Computed values

When a thermal MoF$_6$–Si$_2$H$_6$ ALD cycle for MoSi$_2$ on the Mo/Si-terminated (110) face of tetragonal MoSi$_2$ (doses: 10 Pa for 2 s then 100 Pa for 10 s, with 5 s purges) is calculated with a mean-field microkinetic model on rev-vdW-DF2 (worse than guessing on published processes) (remark: this model missed its lab check; some by-products' volatility is assumed; saturation is unsure, as dense layers rebuild the surface; the precursor may go on decomposing, so the real window may end far lower; the film may be impure; by-products leave only because the model's crowding weakens their binding; a dose's limit may be the assumed depth at some temperatures), the lower bound of the atomic layer deposition temperature window, scanned over 50–400 °C is 75 °C and the maximum ALD window temperature in a 50–400 °C scan is 400 °C.
When a Ga atom (bonded to 4 O; 3.60 Å from the defect) at an O vacancy (charge 0; the missing O was bonded to 1 Ga and 3 Zn; nearest metals Ga at 1.6 Å, Zn at 1.6 Å, Zn at 2.1 Å, Zn at 2.4 Å and Ga at 3.4 Å) in amorphous phase of In-Ga-Zn-O with 1:3:6 cation stoichiometry is calculated with LAK on r2SCAN geometries (remark: such values missed their lab check; a learned potential made the glass), the C_Q (e²qQ/h) of ⁷¹Ga is 17.7 MHz.
We ran PBE0-D3(BJ) on r2SCAN+rVV10 geometries on one CH4 molecule in hydrogenated amorphous silicon carbide (a-SiC:H, 42 at.% H, Si$_{40}$C$_{44}$H$_{60}$ cell) (at one cell's bottleneck, in a ring of 9 Si and 9 C atoms, centred 1.29 Å from the nearest atom of the undisturbed glass, closest contact H to H 1.69 Å) (remark: not checked against measurements; the glass is a bond-switching model) and found that its permeation barrier (highest point on the lowest-barrier path through the glass, relative to the free gas) is 2.42 eV and its diffusion barrier (highest point on the lowest-barrier path through the glass, relative to the lowest-energy site) is 2.39 eV.
When the Fe-Zn pair ($\mathrm{Fe_{Ga}}$–$\mathrm{Zn_{Ga}}$) in wurtzite GaN [P6$_3$mc] (charge 0, spin 2, about C1 symmetry, nucleus: Zn with 4 N at 1.99 to 2.13 Å, part of the defect, 3.19 Å from the atom with the most spin) is calculated with DD-PBE0 on HSE06 geometries (remark: the isotropic part lacks core polarization), the ⁶⁷Zn isotropic hyperfine interaction A$_{iso}$ is 5.78 MHz and the b(⁶⁷Zn) (hyperfine convention A∥ = a + 2b) is -0.35 MHz.
When RuCl4(ad) + Al(CH3CH(CH2)CH3)3(ad) → RuCl3(ad) + Al(CH3CH(CH2)CH3)3Cl(ad) on RuAl(100) (Al-terminated) is calculated with harmonic transition-state theory on r2SCAN+rVV10//rev-vdW-DF2 (remark: the same calculation in rev-vdW-DF2 missed its lab check on barriers; a lower minimum lies just before the saddle; further bonds break past the saddle), the log10 k$_{fwd}$ (s⁻¹ per site, unit coverages) at 200 °C is 8.3, the log10 k$_{fwd}$ (s⁻¹ per site, unit coverages) at 300 °C is 9.0 and the log10 k$_{fwd}$ (s⁻¹ per site, unit coverages) at 400 °C is 9.5.
When a Hf atom (bonded to 4 O, and to 2 O of the surface) of intact adsorbed Hf(OiPr)4 on hydroxylated monoclinic HfO$_2$($\bar{1}$11) surface (2.3 terminal OH/nm², 2.3 bridging OH/nm²) (adsorbed at an areal density of 0.57/nm²) is calculated with PBEsol ΔSCF on r2SCAN+rVV10 geometries (remark: its lab check passed, but had no case like this; less sure for a transition metal in a compound), the XPS chemical shift of Hf 4f7/2 from the substrate component is -0.23 eV.
When the reaction Zn(C2H5)2(g) → ZnC2H5* + C2H5* (dissociative adsorption; ZnC2H5 goes to the As atom and C2H5 to the Al atom) at two bonded surface atoms (bare Al and bare As) on pristine AlAs(110) (lateral cell size 1.36 nm²) is calculated with r2SCAN+rVV10, the post-reaction bond distance R(Zn-As) of the newly formed bond is 2.33 angstrom and the post-reaction bond distance R(C-Al) of the newly formed bond is 1.97 angstrom.
When an extra Ge atom in amorphous Ti35Al15N50 (relaxed from the largest voids, mean over sites) is calculated with r²SCAN (remark: this method missed its lab check; a learned potential made the glass; single hops understate the barrier to diffusion), the activation energy of the lowest-barrier elementary jump is 1.87 eV and the saddle-point energy of the lowest-barrier hop relative to bulk Ge is 3.33 eV.